MACE-MPA-0 (machine-learned potential) gives a neutral vanadium vacancy (Vac_V) in rhombohedral HfVH₄ (space group No. 166) (24-site supercell, all Δμ = 0 relative to the elemental phases) a formation energy E_f of 0.87 eV.
r2SCAN meta-GGA predicts that a neutral germanium-on-tellurium antisite (Ge_Te) (next to 3 Sb and 3 Te) in rhombohedral GST-124 (space group No. 166) (28-site supercell, all Δμ = 0 relative to the elemental phases) has a formation energy E_f of -0.05 eV.
DFT (PBEsol) predicts that neutral interstitial nitrogen (Nᵢ) in α-hafnium metal (36-site supercell, all Δμ = 0 relative to the elemental phases) has a formation energy E_f of -4.30 eV.
DFT (PBEsol) predicts that a neutral nitrogen interstitial (Nᵢ) in rhombohedral Hf₂Ti₃CN₄ (space group No. 160) (40-site supercell, all Δμ = 0 relative to the elemental phases) has a formation energy E_f of 3.30 eV.